First-principles data

Pt3Ti3GeSi2 (Imm2), neutral vacant Ti site (VTi) (site 2 of 2), 36-atom cell, from the pure elements; SevenNet-l3i5 (machine-learned potential); defect formation enthalpy ΔH_f 2.83 eV
W2NbVO10 (P4mm), neutral vacant O site (Va_O) (next to 1 V and 1 W), 28-atom cell, from the pure elements; r2SCAN+rVV10 (remark: doubtful: it includes the strain energy of another functional's geometry); defect formation enthalpy ΔH_f 3.67 eV
pyrochlore Ir2Lu2O7, neutral antisite Lu on the Ir sublattice (LuIr), 44-atom cell, from the pure elements; optPBE-vdW (remark: doubtful: it includes the strain energy of another functional's geometry); defect formation enthalpy ΔH_f -5.91 eV
CdSiAs2 (P-4m2), neutral As vacancy, 32-atom cell, from the pure elements; r²SCAN; defect formation enthalpy ΔH_f 1.22 eV
Al2SrTe4 (I422), neutral vacant Sr site (VSr), 28-atom cell, from the pure elements; PBEsol; defect formation enthalpy ΔH_f 5.24 eV
SrBaSe2O6 (R-3), neutral Se self-interstitial (Se_i), 30-atom cell, from the pure elements; SOGGA11 (remark: doubtful: it includes the strain energy of another functional's geometry); defect formation enthalpy ΔH_f 3.26 eV
RuW5Ta6 (Immm), neutral vacant W site (VW) (site 1 of 3), 24-atom cell, from the pure elements; PET-OMat-S (machine-learned potential); defect formation enthalpy ΔH_f 2.73 eV
Co5Ru4NbTa2 (Pm), neutral vacant Ru site (VRu) (next to 6 Co, 1 Nb, 2 Ru and 3 Ta), 24-atom cell, from the pure elements; r²SCAN; defect formation enthalpy ΔH_f 2.24 eV
TaLi3O4 (C2/m), neutral vacant O site (VO) (next to 5 Li and 1 Ta), 48-atom cell, from the pure elements; MACE-MPA-0 (machine-learned potential); defect formation enthalpy ΔH_f 5.36 eV
SnCrO4 (I-4m2), neutral Cr self-interstitial (Cr_i), 30-atom cell, from the pure elements; HSE06 (remark: doubtful: it includes the strain energy of another functional's geometry); defect formation enthalpy ΔH_f -4.49 eV
AuKRbP (Amm2), neutral antisite K on the Au sublattice (KAu), 32-atom cell, from the pure elements; r²SCAN; defect formation enthalpy ΔH_f 1.89 eV
TaCs2OCl5 (I4mm), neutral vacant Cs site (VCs), 36-atom cell, from the pure elements; SOGGA11 (remark: doubtful: it includes the strain energy of another functional's geometry); defect formation enthalpy ΔH_f 4.45 eV
Si4GeSn3 (Pmm2), neutral Si-on-Sn antisite (next to 1 Ge, 2 Si and 1 Sn), 32-atom cell, from the pure elements; HSE06 (remark: doubtful: it includes the strain energy of another functional's geometry); defect formation enthalpy ΔH_f -0.10 eV
Pb4Cd2SnTe7 (Cm), neutral Te vacancy (site 7 of 7), 42-atom cell, from the pure elements; mBEEF (remark: doubtful: it includes the strain energy of another functional's geometry); defect formation enthalpy ΔH_f 2.04 eV
AgMgF4 (P21/c), neutral vacant Ag site (VAg), 24-atom cell, from the pure elements; r2SCAN-L (remark: doubtful: it includes the strain energy of another functional's geometry); defect formation enthalpy ΔH_f 3.24 eV
TiHf3Se8 (R-3m), neutral Se self-interstitial (Se_i), 24-atom cell, from the pure elements; SevenNet-l3i5+D3(BJ) (machine-learned potential) (remark: doubtful); defect formation enthalpy ΔH_f 0.93 eV